{"formula": "Rh3InSr2O8", "sg": "R3m, no. 160", "xc": "PBE0-1/3", "bulk modulus [GPa]": 137}
{"formula": "ilmenite-type MgGeO3", "sg": "R-3", "experiment": "MgGeO3 (phase not stated): formation enthalpy -1208.3 kJ/mol (298 K)", "xc": "r2SCAN", "formation energy [eV per atom]": -2.34}
{"formula": "ScSrBaAsO6", "sg": "F-43m, no. 216", "xc": "PBEsol", "remark": "without LO-TO splitting", "highest zone-center phonon [cm⁻¹]": 752}
{"formula": "Sb4Se3", "sg": "Pnma, no. 62", "case": "at 1 GPa", "xc": "N12-SX", "computed smallest direct gap [eV]": 1.588}
{"formula": "LaHfBiO6", "sg": "P312", "xc": "SevenNet-l3i5 (machine-learned potential)", "volume [Å³ per atom]": 15.5}
{"formula": "AlGaAsSb", "sg": "Pmm2, no. 25", "case": "-0.5% biaxial strain in the (001) plane", "xc": "r2SCAN", "energy relative to the unstrained cell [meV/atom]": 0.423, "mean in-plane stress, positive in tension [GPa]": -0.511}
{"formula": "Ti5W", "sg": "C2/m, no. 12", "xc": "PET-OMat-S (machine-learned potential)", "shear modulus (Hill average) [GPa]": 35.58, "Young's modulus (Hill average) [GPa]": 96.86, "Poisson's ratio (Hill average)": 0.361, "longitudinal speed of sound in a polycrystal [km/s]": 4.861, "transverse speed of sound in a polycrystal [km/s]": 2.267, "elastic Debye temperature [K]": 296.1}
{"formula": "VHfS2Te2", "sg": "P-6m2, no. 187", "case": "on the lattice of HfMoS2Te2", "xc": "r²SCAN+rVV10", "mean distance to the nearest neighbour [Å]": 2.628, "mean distance from the V site to its 6 nearest neighbours [Å]": 2.693}
{"formula": "CaO", "case": "+1% biaxial strain in the (110) plane", "xc": "PBEsol", "lowest optical phonon at the zone centre (negative if imaginary) [cm⁻¹]": 251.6}
{"formula": "AlLiCs2Cl6", "sg": "Fm-3m, no. 225", "case": "on the lattice of Cs2LiScCl6", "xc": "HSE06", "computed band gap [eV]": 5.25}
{"formula": "Li3ClI2", "sg": "Imm2, no. 44", "case": "+0.75% biaxial strain in the (001) plane", "xc": "r2SCAN", "volume [Å³ per atom]": 28.4}
{"formula": "Pt2P3N", "sg": "P21, no. 4", "case": "-4.5% uniaxial strain along [010], other dimensions held", "xc": "r2SCAN", "lowest optical phonon at the zone centre (negative if imaginary) [cm⁻¹]": 120.6}